First-principles data

| Formula | Symmetry | Case | Method | Remark | Result |
|---|---|---|---|---|---|
| CoAg2Cu | P4/mmm, #123 | - | LDA | - | density of states within about 0.2 eV of the Fermi energy 0.980 states/eV per atom; average Fermi velocity 3.023 10⁵ m/s; spin polarization ratio near the Fermi energy -68.43 %; maximum local spin moment 1.692 μ_B |
| Ba2AuCu | R3m, #160 | +2.4% uniaxial strain along [1-100], other dimensions held | PBEsol | - | density of states within about 0.2 eV of the Fermi energy 0.676 states/eV per atom; average Fermi velocity 3.470 10⁵ m/s; strain energy Es 3.092 meV per atom; σ (uniaxial, tension positive) 1.120 GPa |
| Al2NP | Cm, #8 | - | r2SCAN | - | theoretical electronic band gap 0.53 eV |
| Rb2AuH5 | I4mm, #107 | +3.6% biaxial strain in the (001) plane | PBEsol | without LO-TO splitting | top zone-centre optical mode 2026 1/cm |
| K2MnI5Br | I4mm | - | r2SCAN | - | enthalpy of formation -1.19 eV per atom |
| PbZn3Se2Te2 | Cm, #8 | on the lattice of CdZn3Se2Te2 | HSE06 | - | mean distance to the closest neighbouring atom 2.517 Å; mean bond length between the Pb site and its 4 nearest neighbours 2.874 Å |
| MnPd7 | Fm-3m | - | r2SCAN | not the ground state | enthalpy of formation -0.21 eV per atom |
| WRu3Si4 | R3, #146 | - | mBEEF | - | enthalpy of formation -0.47 eV per atom |